Calculated properties

formula; symmetry; system; theory; remark; result
SiI₃CH₃/Ti₅Si₃(0001) with mixed Si/Ti termination; -; -; optB88-vdW//rev-vdW-DF2; "the same calculation in rev-vdW-DF2 missed its lab check on binding energies; the program warned about an electronic state; some starts fell apart, so it may be short-lived"; "harmonic free energy of adsorption at 10 Pa (200 °C) -0.48 eV; harmonic free energy of adsorption at 10 Pa (300 °C) -0.21 eV; harmonic free energy of adsorption at 10 Pa (400 °C) 0.06 eV"
GaN; P63mc; P on N's site at the perfect basal screw dislocation, Burgers vector 1/3⟨11-20⟩, line along ⟨11-20⟩, core structure: shuffle set, in the middle of a six-membered ring, one defect per 12.7 Å of line; HSE06 on r2SCAN geometries; the same calculation in r2SCAN missed its lab check in Si; "binding energy to the dislocation (positive if they attract, Fermi level 0.16 eV above the valence band) 3.37 eV; binding energy to the dislocation (positive if they attract, Fermi level 2.98 eV above the valence band) 1.11 eV"
amorphous In-Ga-Zn-O (In:Ga:Zn = 2:1:2); -; "O atom (neighbours Zn at 1.95 Å (which has 4 O), Ga at 2.15 Å (5 O), In at 2.18 Å (6 O), In at 2.24 Å (6 O); 3.5 Å from the defect) at an O vacancy (charge 0; the missing O was bonded to 2 Ga and 1 Zn; nearest metals Ga at 1.3 Å, Zn at 1.9 Å, Ga at 2.7 Å, Zn at 2.8 Å and In at 3.4 Å), broadening = 1 eV, energy calibrated to expt. ZnO peak"; r2SCAN with half a core hole; "not checked against measurements; a learned potential made the glass; includes a lasting rearrangement of the glass"; "peak cross-section of the O K-edge absorption (1st of 3 peaks) 1.16 Mb; peak cross-section of the O K-edge absorption (2nd of 3 peaks) 0.86 Mb; peak cross-section of the O K-edge absorption (3rd of 3 peaks) 0.82 Mb"
amorphous In-Ga-Zn-O (In:Ga:Zn = 1:3:2); -; "Ga atom (neighbours O at 1.87, 1.91, 1.94 and 1.96 Å; H at 1.82 Å; nearest metal Zn at 3.11 Å; 1.82 Å from the defect) at interstitial H (charge -1; as H on metal; nearest metals Ga at 1.8 Å, In at 2.1 Å, Ga at 2.5 Å, Zn at 2.6 Å and Ga at 2.6 Å)"; LAK ΔSCF on r2SCAN geometries; "not checked against measurements; a learned potential made the glass; usually not the lowest form at this charge; without the cell's charged background, about 0.2 eV higher per unit of positive charge"; core-level Ga 2p binding-energy shift (relative to its element's mean in the defect-free film) -0.59 eV
β-Si₃N₄(101̄0) with surface group densities of 4.5 nm⁻² for NH₂ and 4.5 nm⁻² for NH; -; etch step (*N)3SiF + HF(g) → (*N)2SiF2 + *NH (HF breaking the Si-N back bond), 1.32 nm² supercell; RPBE//r2SCAN+rVV10; not checked against measurements; "adsorption energy before reaction (negative if bound) -0.61 eV; reaction energy (from the separated reactants to the product) -0.05 eV; reaction energy (from the separated reactants to the product, at the best site found) -0.30 eV"
fluorinated wurtzite ZnO(101̄0) with 11.9 F per nm²; -; "surface Zn atom (bonded to 2 O and 2 F, and to Cl of the adsorbate; 2.6 Å below the adsorbate-free surface's top heavy atom) beside reacted TiCl4 (split into Cl3Ti (on F, O and Zn) and Cl (on Zn)), at a coverage of 0.75/nm²"; PBEsol ΔSCF on r2SCAN+rVV10 geometries; "its lab check passed, but had no case like this; the surface is metastable, as it has a lower form; its calibration, in a metal, may not carry over; other products may be lower"; core-level Zn 2p3/2 binding energy (from the vacuum level of the adsorbate-free surface, calibrated to one measured line) 1028.41 eV
SiH₂I₂* scission to SiHI₂* + H* on Si-terminated IrSi (011) (axis convention b < a < c) precovered by 7.6 Si nm⁻²; -; 1.57 nm² surface supercell; rev-vdW-DF2; "this method missed its lab check on clean surfaces' barriers; it binds differently on the clean surface"; energy of the transition state less that on the clean surface, both relative to the gas 0.26 eV
gas-phase formation of Ir(OH)₄F₂ and HF from Ir(OH)₃F₃ and H₂O by protonolysis; -; -; transition-state theory with Eckart tunneling on ωB97M-V//ωB97X-D3(BJ); "this method missed its lab check on rates; strong spin-orbit coupling is left out"; "log10 of the rate constant in cm³ molecule⁻¹ s⁻¹ (100 °C, high-pressure limit) -32.1; log10 of the rate constant in cm³ molecule⁻¹ s⁻¹ (200 °C, high-pressure limit) -28.1; log10 of the rate constant in cm³ molecule⁻¹ s⁻¹ (300 °C, high-pressure limit) -25.4; log10 of the rate constant in cm³ molecule⁻¹ s⁻¹ (400 °C, high-pressure limit) -23.5"